{"formula": "KNaBa2B12Se2", "sg": "C222_1", "xc": "r²SCAN", "mean surface energy of the equilibrium morphology [J/m²]": 0.73, "largest {hkl} Wulff area fraction [%]": 66, "flatness of the Wulff construction": 3.44}
{"formula": "KBaMgMn2As3", "sg": "P4/nmm", "xc": "r²SCAN+rVV10", "mean surface energy of the equilibrium morphology [J/m²]": 0.44, "largest {hkl} Wulff area fraction [%]": 61, "flatness of the Wulff construction": 3.95, "Wulff shape elongation": 1, "sphericity Ψ of the equilibrium particle shape": 0.69, "5 nm particle formation energy [eV/atom]": -0.798}
{"formula": "Na2CdOsN4", "sg": "I-42m", "case": "face: (0 0 1)", "xc": "r²SCAN", "mean surface energy of the equilibrium morphology [J/m²]": 0.68, "largest {hkl} Wulff area fraction [%]": 70, "flatness of the Wulff construction": 1, "Wulff shape elongation": 1.1, "sphericity Ψ of the equilibrium particle shape": 0.92, "5 nm particle formation energy [eV/atom]": 0.123}
{"formula": "Cs3Ga2BTe2S4", "sg": "C2/c", "xc": "r²SCAN+rVV10", "mean surface energy of the equilibrium morphology [J/m²]": 0.21, "largest {hkl} Wulff area fraction [%]": 30, "flatness of the Wulff construction": 1.11, "Wulff shape elongation": 1.81, "sphericity Ψ of the equilibrium particle shape": 0.88, "5 nm particle formation energy [eV/atom]": -0.951}